Calculated properties

PBEsol gives a neutral vacant Sb site in BiSbTe in No. 62 (24-atom supercell, referenced to the pure elements) a defect formation energy of 1.08 eV.
PBEsol predicts that a neutral vacant O site (site 1 of 3) in Mn3TeO8 in No. 12 (36-atom supercell, referenced to the pure elements) (remark: not the ground state; doubtful: the cell isn't fully relaxed) has a defect formation energy of 2.92 eV.
PET-OMat-S (machine-learned potential) predicts that a neutral vacant Fe site in FeCoGa2 in No. 123 (32-atom supercell, referenced to the pure elements) has a defect formation energy of 0.18 eV.
LAK predicts that the neutral In self-interstitial in In5NP4 in No. 8 (30-atom supercell, referenced to the pure elements) (remark: doubtful: it includes the strain energy of another functional's geometry) has a defect formation energy of 1.45 eV.
r2SCAN+D3(BJ) predicts that a neutral As vacancy (site 2 of 2) in Ga5N2PAs2 in Cm (30-atom cell, from the pure elements) has a defect formation energy of 1.75 eV.
SCAN predicts that a neutral vacant B site in Cr5B2Ge in No. 140 (32-atom supercell, referenced to the pure elements) (remark: doubtful: it includes the strain energy of another functional's geometry) has a defect formation energy of 2.19 eV.
PET-MAD-S 1.6 (machine-learned potential) predicts that a neutral vacant Pd site (site 2 of 3) in ordered LaPd2As1.5P0.5 in No. 115 (40-atom supercell, referenced to the pure elements) has a defect formation energy of 0.91 eV.
PET-OMAD-S (machine-learned potential) predicts that a neutral vacant Ag site (site 2 of 2) in AuAg3 in No. 139 (supercell size: 32 atoms, chemical potential limit: Au-rich) has a defect formation energy of 0.90 eV.
r2SCAN gives a neutral Cu vacancy in Ti4CuAl in P4/mmm (24-atom cell, from the pure elements) a defect formation energy of 1.55 eV.
r2SCAN+SOC gives a neutral Zr-on-Au antisite (next to 5 Au, 1 Sc and 4 Zr) in ScZr2Au6 in No. 12 (27-atom supercell, referenced to the pure elements) (remark: doubtful: it includes the strain energy of another functional's geometry) a defect formation energy of 1.44 eV.
MS-B86bl gives a neutral vacant I site in Cs3Au2I in No. 123 (24-atom supercell, referenced to the pure elements) (remark: doubtful: it includes the strain energy of another functional's geometry) a defect formation energy of 2.98 eV.
PBEsol predicts that a neutral vacant Ti site (site 3 of 3) in ZrTi3NbN5 in No. 160 (40-atom supercell, referenced to the pure elements) (remark: doubtful: the cells may differ in a second way, such as a distortion that only some of them made, so their differences needn't come from the stated change) has a defect formation energy of 3.48 eV.
HSE06 gives a neutral vacant W site (next to 4 S and 2 Te) in a sheet of NbW2S5Te (27-atom supercell, referenced to the pure elements) (remark: doubtful: it includes the strain energy of another functional's geometry) a defect formation energy of 5.07 eV.
r2SCAN-L gives a neutral vanadium-on-Ta antisite in ZrTaV4 in No. 216 (24-atom supercell, referenced to the pure elements) (remark: doubtful: it includes the strain energy of another functional's geometry) a defect formation energy of 0.78 eV.
PET-OMat-S (machine-learned potential) gives a neutral Ir-on-Ni antisite (next to 1 Ir and 11 Ni) in IrNi8 in I4/mmm (27-atom cell, Ni-rich) a defect formation energy of -0.01 eV.
PBEsol gives a neutral Si vacancy (next to 10 Mo) in Mo10Si5P in C2 (32-atom cell, from the pure elements) a defect formation energy of 3.11 eV.